Be10ZnCdO12 (P1, triclinic)
functional: r²SCAN+rVV10
remark: doubtful
hole mass (harmonic mean over directions): 1.808 m_e

ordered Sc0.5Al0.5N(11-20) surface (P3m1, trigonal), 5.0 Å film
functional: HSE
calculated smallest direct gap: 2.753 eV

Na2CdSnS4(001) surface (I-42m, tetragonal), 9.9 Å film
functional: GGA-PBEsol
ionization energy: 6.12 eV

Cd3Hg3Be2Zn4S12 (Cm, monoclinic)
functional: HSE06@PBE
calculated band gap: 1.73 eV

Zr3CN2 (P-3m1)
functional: GGA-PBEsol
density of states within about 0.4 eV of the Fermi level: 0.282 states/eV per atom

In2Ge2O7 (Fd-3m, cubic), neutral Ge vacancy (V_Ge), 44-atom cell
functional: r²SCAN
net spin moment of the cell: 4 μB
largest spin moment on one atom: 0.576 μB

CaGa4 (C2/m)
functional: GGA-PBE
lattice constant a: 6.221 Å
lattice constant b: 6.183 Å
lattice constant c: 6.169 Å
density: 5.112 g/cm³
mean distance to the nearest neighbour: 2.693 Å
β of the conventional cell: 119.2 °

MgCdHgTe3(010) surface (Imm2, orthorhombic), 4.6 Å film
functional: GGA-PBEsol
surface energy: 0.23 J/m2

rock salt RbCl(001) surface (Fm-3m, cubic), 16.7 Å film
functional: MS2
ionization energy: 6.20 eV

FeCoB2 (Pmn21), (100) surface, 6.0 Å film
functional: GGA-PBE
mean distance to the nearest neighbour: 1.933 Å
distance between the film's outermost nuclei: 4.413 Å
shortest distance between two atoms: 1.775 Å

Hf3TiAl2C2 (P3m1), Nb substituting for Ti, 1 in 4
functional: r²SCAN
lattice constant a: 3.219 Å
lattice constant c: 14.17 Å
mean distance from the doped site to its 3 nearest neighbours: 2.185 Å
change in volume per atom: 0.132 %

ordered Zr0.5Ti0.5N(11-20) surface (R-3m, rhombohedral), 7.8 Å film
functional: GGA-PBE
remark: doubtful
density of states within about 0.2 eV of the Fermi level: 0.469 states/eV per atom

ZnCd2Se2Te (P3m1), (11-20) surface, 4.4 Å film
functional: GGA-PBE
surface energy: 0.20 J/m2

Cu8O2SeS (F-43m)
functional: GGA-PBEsol
remark: doubtful: the cell and its end members may not have kept one structure
energy of mixing from Cu4OS and Cu4OSe in the P-43m structure: 8.701 meV/atom

PdAl2(311) surface (Fm-3m, cubic), 8.9 Å film
functional: GGA-PBEsol
density of states within about 0.2 eV of the Fermi level: 0.485 states/eV per atom

Al5P2As3 (I-4m2), (100) surface, 7.9 Å film
functional: HSE
calculated smallest direct gap: 2.346 eV